[RPBE ΔSCF on r²SCAN+rVV10 geometries] O-precovered Ru(0001) (0.25 ML, hcp sites, 2×2), O atom (bonded to 3 Ru of the surface) of adsorbed atomic O, coverage 0.99 per nm² (remark: not checked against measurements; a bond of the surface opens): ΔEB(O 1s) relative to O bound to 2 H in H₂O(g), with the adsorbate-free work function φ added to the Fermi-referenced EB = -4.70 eV
[LAK ΔSCF on r²SCAN geometries] amorphous InGaZnO4 of low density (4.75 g/cm³), O atom (neighbours Ga at 1.83 Å (which has 4 O), Zn at 1.86 Å (3 O), Ga at 1.92 Å (3 O); 2.27 Å from the defect) at an O vacancy (charge 0; the missing O was bonded to 1 In, 1 Ga and 1 Zn; nearest metals Ga at 1.5 Å, In at 1.9 Å, Zn at 2.2 Å, Ga at 3.3 Å and Ga at 3.4 Å) (remark: not checked against measurements; a learned potential made the glass): core-electron binding energy shift ΔCEBE of O 1s from the O mean in the defect-free film = 0.15 eV
[PBEsol ΔSCF on r²SCAN geometries] bixbyite indium(III) oxide, Rh dopant on an In site, charge 0, on the In site with 6 O at 2.18 Å, atom: O with 1 Rh at 2.08 Å and 3 In at 2.16 to 2.22 Å, 2.1 Å from the defect (remark: such values missed their lab check): O 1s core-level shift relative to the perfect crystal = 0.07 eV
[PBEsol ΔSCF on HSE06 geometries] bilayer of a-Al₂O₃ on top of a-SiO₂, O atom (bonded to 1 Si at 1.73 Å and 2 Al at 1.83 to 1.85 Å; 4.2 Å from the defect's centre; 1.3 Å into the amorphous Al2O3 from the interface) at an O vacancy with added H (charge -1; 1.2 Å into the amorphous Al2O3 from the interface) in a stack (remark: atoms' shifts narrowly missed their lab check; one small model of the interface; atoms move off their sites): O 1s binding energy shift with respect to the same atom without the defect = -0.90 eV, initial-state contribution to the O 1s core-level shift relative to the same atom without the defect = -0.73 eV, final-state component of the O 1s CLS vs. the same atom in the defect-free cell = -0.17 eV
[PBEsol ΔSCF on r²SCAN+rVV10 geometries] clean RuAl(110) slab, O atom (bonded to H, and to Al and 2 Ru of the surface) of intact adsorbed OH, coverage 1.00 per nm² (remark: not checked against measurements): ΔEB(O 1s) relative to O bound to 2 H in H₂O(g), with the adsorbate-free work function φ added to the Fermi-referenced EB = -2.82 eV
[r²SCAN ΔSCF on HSE06 geometries] HfO2/SiO2 on Si(001), O atom (bonded to 2 Si at 1.64 Å with an angle of 149°; 1.6 Å from the defect's centre; at the Si/SiO2 interface at the channel's lower face) at a Si dangling bond (backed by two Si and one O) (charge 0; spin moment 1 μB; 0.5 Å into the Si from the Si/SiO2 interface at the channel's lower face) in a stack (remark: atoms' shifts narrowly missed their lab check; one small model of the interface; the mean of any spin-split line): O 1s CLS vs. the average BE in the interior of the defect-free a-SiO₂ layer atop the channel = -1.26 eV
[PBEsol ΔSCF on r²SCAN geometries] α-quartz silicon dioxide in P3₂21, complex formed by a Si vacancy and a S dopant on an O site, charge +2, atom: O with 1 S at 1.57 Å and 1 Si at 1.71 Å, 1.5 Å from the defect (remark: such values missed their lab check; an unsure alignment): O 1s core-level shift relative to the perfect crystal = 2.80 eV
[LAK ΔSCF on r²SCAN geometries] amorphous InGaZnO_x (In/Ga/Zn molar ratio 3/1/2), O atom (of those within 4 Å) whose 1s level changes most at an O vacancy holding two H (charge 0) (remark: not checked against measurements; a learned potential made the glass; some sites include a lasting rearrangement of the glass): ΔEB(O 1s) relative to the O average in the defect-free film (mean of 5 sites) = -0.30 eV, O 1s chemical shift with respect to the average O 1s binding energy in the defect-free film, lowest of 5 sites = -0.63 eV, ΔBE(O 1s) relative to the O mean in the defect-free film (max of 5 sites) = 0.19 eV, O 1s ΔBE spread (1σ over 5 sites) = 0.32 eV
[HSE06 ΔSCF] model of the nitrided Si(001)–SiO₂ interface, O atom (bonded to 2 Si at 1.62 to 1.63 Å with an angle of 123°; 2.0 Å into the amorphous SiO2 from the interface) in a stack (remark: atoms' shifts narrowly missed their lab check; one small model of the interface): ΔEB(O 1s) referenced to the average line position inside the a-SiO₂ layer = -0.18 eV
[PBEsol ΔSCF on HSE06 geometries] SiO₂-covered 4H-SiC(112̄0), O atom (bonded to 2 Si at 1.59 Å with an angle of 174°; 3.2 Å from the defect's centre; 2.2 Å into the amorphous SiO2 from the interface) at a Si dangling bond (backed by three C) with added F (charge 0; 0.2 Å into the 4H-SiC from the interface) in a stack (remark: atoms' shifts narrowly missed their lab check; one small model of the interface): O 1s binding energy shift with respect to the same atom without the defect = -0.13 eV, initial-state contribution to the O 1s core-level shift relative to the same atom without the defect = -0.23 eV, final-state component of the O 1s CLS vs. the same atom in the defect-free cell = 0.10 eV
[r²SCAN ΔSCF] amorphous InGaZnO_x (In/Ga/Zn molar ratio 1/2/1), O atom (of those within 4 Å) whose 1s level changes most at an O vacancy holding one H (charge -1; with two electrons trapped on metals) (remark: not checked against measurements; a learned potential made the glass; without the cell's charged background, about 0.2 eV higher per unit of positive charge; some sites may ionize in a larger cell; some sites aren't minima in HSE06; some sites include a lasting rearrangement of the glass; most sites are probably less stable than at charge +1): ΔEB(O 1s) relative to the O average in the defect-free film (mean of 12 sites) = -0.28 eV, O 1s chemical shift with respect to the average O 1s binding energy in the defect-free film, lowest of 12 sites = -0.95 eV, ΔBE(O 1s) relative to the O mean in the defect-free film (max of 12 sites) = 0.31 eV
[r²SCAN ΔSCF on HSE06 geometries] Al2O3 on cation-terminated In0.5Ga0.5As(001), O atom (bonded to 3 Al at 1.77 to 1.92 Å; 5.5 Å from the defect's centre; 5.2 Å into the amorphous Al2O3 from the interface) at an O vacancy (charge 0; 5.8 Å into the amorphous Al2O3 from the interface) in a stack (remark: atoms' shifts narrowly missed their lab check; one small model of the interface; the alloy is an ordered stand-in; not converged with the cell's size): O 1s binding energy shift with respect to the same atom without the defect = 0.23 eV